1. Fe3Sn (P63/mmc), on the lattice of Fe3Ga: PBEsol+DMFT largest lasting moment of a d shell in the paramagnet 1.205 μB, largest instantaneous moment of a d shell 2.018 μB, mass enhancement of the quasiparticles 3.118
2. CuAgIrBr6 (R3), -1.2% biaxial strain in the (0001) plane: PBEsol+DMFT largest lasting moment of a d shell in the paramagnet 0.000 μB, largest instantaneous moment of a d shell 0.091 μB, mass enhancement of the quasiparticles 1.000
3. Sc₂CoO (R3̄m): PBEsol+DMFT largest lasting moment of a d shell in the paramagnet 0.264 μB, largest instantaneous moment of a d shell 1.433 μB, mass enhancement of the quasiparticles 1.302
4. Al₃NiLuLa₂Ge₂ (Amm2): PBEsol+DMFT largest lasting moment of a d shell in the paramagnet 0.081 μB, largest instantaneous moment of a d shell 1.012 μB, mass enhancement of the quasiparticles 1.071
5. WTiCSi (R3m): PBEsol+DMFT largest lasting moment of a d shell in the paramagnet 0.119 μB, largest instantaneous moment of a d shell 1.569 μB, mass enhancement of the quasiparticles 1.066
6. Ni₃Mg₂Si Laves phase, ε_[0001] = -2%, uniaxial: PBEsol+DMFT largest lasting moment of a d shell in the paramagnet 0.041 μB, largest instantaneous moment of a d shell 0.921 μB, mass enhancement of the quasiparticles 1.201
7. Cu₇Nb (Fm3̄m): PBEsol+DMFT largest lasting moment of a d shell in the paramagnet 1.062 μB, largest instantaneous moment of a d shell 2.026 μB, mass enhancement of the quasiparticles 1.619
8. IrRuO₄ (Cmmm), ε_[010] = +1%, uniaxial: PBEsol+DMFT largest lasting moment of a d shell in the paramagnet 0.387 μB, largest instantaneous moment of a d shell 1.515 μB, mass enhancement of the quasiparticles 1.276
9. Ga₂Cr₂Er (I4/mmm): PBEsol+DMFT largest lasting moment of a d shell in the paramagnet 0.903 μB, largest instantaneous moment of a d shell 2.337 μB, mass enhancement of the quasiparticles 1.783
10. ordered CoNiGe₀.₅Si₀.₅ (P4mm): PBEsol+DMFT largest lasting moment of a d shell in the paramagnet 0.396 μB, largest instantaneous moment of a d shell 1.410 μB, mass enhancement of the quasiparticles 1.565
11. W₃RuC₂N₂ (P3m1): PBEsol+DMFT largest lasting moment of a d shell in the paramagnet 0.200 μB, largest instantaneous moment of a d shell 1.609 μB, mass enhancement of the quasiparticles 1.101
12. CrPt4 (I4/m): PBEsol+DMFT (remark: not the ground state) largest lasting moment of a d shell in the paramagnet 2.672 μB, largest instantaneous moment of a d shell 3.188 μB
13. full-Heusler FeCo₂Si, ε_[111] = +1.5%, uniaxial: PBEsol+DMFT largest lasting moment of a d shell in the paramagnet 2.490 μB, largest instantaneous moment of a d shell 2.702 μB
14. HfTi2Cr2N5 (R3m), +2.4% biaxial strain in the (0001) plane: PBEsol+DMFT largest lasting moment of a d shell in the paramagnet 2.687 μB, largest instantaneous moment of a d shell 2.963 μB
15. CoRh₂ (C2/m), ε_[010] = -1.5%, uniaxial: PBEsol+DMFT largest lasting moment of a d shell in the paramagnet 0.926 μB, largest instantaneous moment of a d shell 1.720 μB, mass enhancement of the quasiparticles 1.840
16. MnCu4Hg5 (P4/mmm), -2.4% biaxial strain in the (001) plane: PBEsol+DMFT largest lasting moment of a d shell in the paramagnet 3.584 μB, largest instantaneous moment of a d shell 3.683 μB
17. PdPt₂Fe (Pmmm): PBEsol+DMFT largest lasting moment of a d shell in the paramagnet 2.733 μB, largest instantaneous moment of a d shell 2.920 μB
18. Ni₇LaO₁₂ (Im3̄), at 6 gigapascals: PBEsol+DMFT largest lasting moment of a d shell in the paramagnet 1.106 μB, largest instantaneous moment of a d shell 1.426 μB
19. Mo₅W₂Ta (I4/mmm): PBEsol+DMFT largest lasting moment of a d shell in the paramagnet 0.066 μB, largest instantaneous moment of a d shell 1.747 μB, mass enhancement of the quasiparticles 1.067
20. Mo₂As₃ (C2/m), ε_[001] = +1%, uniaxial: PBEsol+DMFT largest lasting moment of a d shell in the paramagnet 0.099 μB, largest instantaneous moment of a d shell 1.757 μB, mass enhancement of the quasiparticles 1.101
21. Al₄Cr₃ (I4/mmm), biaxial ε_∥ = -2.4%, (001) plane: PBEsol+DMFT largest lasting moment of a d shell in the paramagnet 1.839 μB, largest instantaneous moment of a d shell 2.575 μB
22. Mg3VO4 (Cmmm): PBEsol+DMFT largest lasting moment of a d shell in the paramagnet 2.908 μB, largest instantaneous moment of a d shell 2.984 μB
23. Sn₂NbSSe₅ (P3m1): PBEsol+DMFT largest lasting moment of a d shell in the paramagnet 0.285 μB, largest instantaneous moment of a d shell 1.724 μB, mass enhancement of the quasiparticles 1.203
24. CuAl2-type FeGe₂, ε_[001] = -0.75%, uniaxial: PBEsol+DMFT largest lasting moment of a d shell in the paramagnet 0.927 μB, largest instantaneous moment of a d shell 1.892 μB, mass enhancement of the quasiparticles 2.612